hydroxylated (-111) face of monoclinic-phase ZrO2 bearing 4.5 bridging OH groups per square nanometer, surface Zr atom (bonded to 6 O; 1.9 Å below the adsorbate-free surface's top heavy atom) beside reacted Ta(NMe2)5 (turned into C10H31N5Ta (with H from the slab, on O)), areal coverage of 0.75 per square nanometer
functional: r2SCAN+rVV10
remark: other products may be lower
shortest bond length Zr-O: 2.07 Å
longest bond length Zr-O: 2.16 Å